Within r2SCAN+rVV10, the reaction O-H* + MoCp2H2 → O-MoH(C5H5)2* + H2 (MoCp2H2 = bis(cyclopentadienyl)dihydridomolybdenum) on amorphous HfO2 with 6.7×10¹⁴ OH/cm² (1.19 nm² cell) (remark: this method missed its lab check on barriers; one patch of a glass that a learned potential made) is found to have an activation barrier (from the adsorbed state) of 2.23 eV and a transition-state energy (relative to the separated reactants) of 0.88 eV.
The reaction C2F3O2* + H2O → CF3COOH + OH* at a full inhibitor layer of CF3COOH (bound by CF3COOH + OH* → C2O2F3* + H2O; 3.4 per nm²) on amorphous SiO2 with 4.1×10¹⁴ OH/cm² (1.45 nm² cell, gas at 10 Pa) was studied in transition-state theory on ωB97M-V//r2SCAN+rVV10 (remark: r2SCAN+rVV10 missed its lab check on layers' densities and losses; an unconfirmed saddle; one patch of a glass that a learned potential made; the slab has a lower form; with estimated vibrations), where its Arrhenius activation energy of the reaction from the adsorbed state (250 °C) equals 0.87 eV, its log10 of the rate constant of the reaction from the adsorbed state in s⁻¹ (250 °C) equals 6.3, its log10 of the reverse rate constant in s⁻¹ (250 °C) equals 7.8 and its log10 of the reaction probability per collision (250 °C) equals -5.5.
Within rev-vdW-DF2//r2SCAN+rVV10, H2 adsorbed on TiN(111), with a full layer of O in the places of the next N, and H on one O in three, carrying the product of O-H* + WCl5 → O-WCl4* + HCl (0.93 nm² cell) (remark: not checked against measurements; the precursor's own reaction is doubtful) is found to have a molecular adsorption energy (negative if bound) of 0.07 eV.
The reaction ZrCp(NMe2)3 → Zr(C5H5)(NMe2)2* + NMe2* (ZrCp(NMe2)3 = (cyclopentadienyl)tris(dimethylamido)zirconium) at a full inhibitor layer of (dimethylamino)trimethylsilane (bound by SiMe3(NMe2) → SiC5H14N* + ½ H2; 2.0 per nm²) on bare W(110) (1.48 nm² cell, gas at 10 Pa) was studied in transition-state theory on optB88-vdW//r2SCAN+rVV10 (remark: not checked against measurements; a product has no bond to the surface, and might desorb; an unconfirmed saddle; the inhibitors move aside, over an unknown barrier; the product can fall back, so it assumes a further step that takes 1 s; with estimated vibrations), where its log10 of the net rate per site in s⁻¹, ignoring competing reactions (150 °C) equals -29.5, its log10 of the net rate per site in s⁻¹, ignoring competing reactions (250 °C) equals -25.2 and its log10 of the net rate per site in s⁻¹, ignoring competing reactions (350 °C) equals -22.4.
The reaction Hf(MeCp)2Me(OMe) → Hf(MeCp)2(OMe)* + Me* (Hf(MeCp)2Me(OMe) = methoxo(methyl)bis(methylcyclopentadienyl)hafnium) on Ru(0001), with a quarter layer of O in hcp hollows (2×2) (1.01 nm² cell) was studied in optB88-vdW//r2SCAN+rVV10 (remark: not checked against measurements), where its reaction energy (from the separated reactants to the adsorbed products, with the surface annealed) equals -2.57 eV.
The reaction HfCl4 → HfCl3* + Cl* at a full inhibitor layer of butanethiol (bound by BuSH → C4H9S* + ½ H2; 5.9 per nm²) on bare Cu(100) (1.01 nm² cell, gas at 10 Pa) was studied in transition-state theory on rev-vdW-DF2//r2SCAN+rVV10 (remark: not checked against measurements; an inhibitor lifts off the surface, over an unknown barrier; includes a rearrangement of the surface; the inhibitors move aside, over an unknown barrier; with estimated vibrations), where its log10 of the rate constant of the reaction from the adsorbed state in s⁻¹ (250 °C) equals -5.2.
Within transition-state theory on r2SCAN+rVV10, the reaction C8H11O3Si* + H2 → C8H12O3Si + H* at a full inhibitor layer of trimethoxy(phenyl)silane (bound by SiPh(OMe)3 + H* → SiC8H11O2* + CH4O; 1.8 per nm²) on amorphous Al2O3 with 7.2×10¹⁴ OH/cm² (1.11 nm² cell, gas at 10 Pa) (remark: this method missed its lab check on layers' densities and losses; crowded by its periodic images; one patch of a glass that a learned potential made; the slab has a lower form; with estimated vibrations) is found to have a Arrhenius activation energy of the reaction from the adsorbed state (250 °C) of 1.75 eV, a log10 of the prefactor of the reaction from the adsorbed state in s⁻¹ (250 °C) of 10.6, a log10 of the rate constant of the reaction from the adsorbed state in s⁻¹ (250 °C) of -6.3 and a log10 of the reaction probability per collision (250 °C) of -24.9.